[HSE06] an O vacancy near the interface of SiO2 on Si(110), 0.6 Å into the amorphous SiO2 from interface 2, at a site bonded to 2 Si (remark: one site in one model; one charge is only metastable; not converged with the cell's size; this method missed its lab check): thermodynamic charge-state transition energy (+2/+1) from the top of the silicon valence band = -0.04 eV, (+2/+1) charge transition level below the CBM of Si = 1.16 eV, thermodynamic transition level ε(+2/+1) relative to the valence band maximum of amorphous SiO2 = 3.56 eV, (+2/+1) charge transition level below the CBM of amorphous SiO2 = 3.91 eV, thermodynamic charge-state transition energy (+2/0) from the top of the silicon valence band = -1.29 eV, (+2/0) charge transition level below the CBM of Si = 2.42 eV